First-principles data

Crystal	Symmetry	Case	Method	Remark	Result
Hf1 Pd6 Pr1(110)	P4/mmm	-	r²SCAN	-	work function 3.80 eV
C6 F26 Ir1 O6 Sb4 V1	P1	-	r2SCAN+rVV10	-	volumetric mass density 3.49 g/cm3; energy relative to competing phases 164 meV atom⁻¹; atomization energy per atom 4.47 eV per atom
La1 Pt1 Sr1	Pmmn	-	r2SCAN+rVV10	with spin-orbit coupling	energy relative to competing phases 42 meV atom⁻¹
PbSnO2	Pmmn	(122) surface	r2SCAN+rVV10	-	E_surf 0.10 J m-2
O3 Pb1 Zr1(010)	Amm2	-	r2SCAN+rVV10	-	E_surf 1.48 J m-2
KAlF4	P21/m	-	HSE	-	computed band gap Eg 9.54 eV
Cd1 Cu2 Ge1 S2 Te2(100)	C2	-	r2SCAN+rVV10	-	E_surf 0.44 J m-2
Cs2SiS3	C2/m	(010) surface	r2SCAN+rVV10	-	E_surf 0.26 J m-2
N3 Sc1 Y2	Immm	-	r²SCAN	-	total magnetic moment per atom 0.00 Bohr magnetons per atom
Mg4Hg11TiSe16	I-42m	-	r2SCAN+rVV10	the magnetic order is undecided	total magnetic moment per atom 0.05 Bohr magnetons per atom
Au3 Ba1 Mg2	Cmcm	-	r²SCAN	-	shear elastic modulus 18 GPa; Young modulus 48 GPa
Ta2CoSi2	C2/m	-	r²SCAN	-	volumetric mass density 11.38 g/cm3; energy relative to competing phases 38 meV atom⁻¹; atomization energy per atom 6.56 eV per atom; total density of states (TDOS) at EF 0.28 per eV per atom
Cs1 N2 Ta1	I-42d	-	HSE06+D3	-	heat of formation -0.99 eV per atom
La15Ni8O32	Cm	interstitial Fe	r²SCAN	with the framework broken	E_bind (single Fe interstitial) 1.34 eV
F1 Ga1 O1	Pmn2_1	-	G0W0 from r2SCAN	-	computed direct–fundamental quasiparticle gap difference (G₀W₀, electron–hole interaction neglected) 0.00 eV
Na3 O1 P1 S3	Cmc2_1	-	r²SCAN	-	heat of formation -1.41 eV per atom
Ag1 Al2 Zn1(11-20)	R-3m	-	r²SCAN	-	work function 4.29 eV
N32 Nb31 Sc1	Pm-3m	-	GGA-PBEsol	-	computed band gap Eg 0.00 eV
Ba1 O6 Pd1 Te1	P312	-	HSE06 with spin-orbit coupling	-	computed band gap Eg 3.27 eV
cubic antiperovskite Na3OBr	-	-	r²SCAN	-	volumetric mass density 2.95 g/cm3; energy relative to competing phases -5 meV atom⁻¹; atomization energy per atom 3.04 eV per atom
O6 U1 V2	P-31m	-	r2SCANh	-	computed band gap Eg 0.88 eV
η-carbide Mo4Ni2C	-	-	r²SCAN	-	volumetric mass density 9.61 g/cm3; energy relative to competing phases -11 meV atom⁻¹; atomization energy per atom 5.73 eV per atom; total density of states (TDOS) at EF 0.66 per eV per atom
Gd1 O8 Rb1 W2	C2/c	-	r2SCAN+U	-	surface V_O formation energy 4.71 eV
Cu18 La1 O36 Sc17	P-3m1	-	r2SCANh	-	volume 12.9 Å^3/atom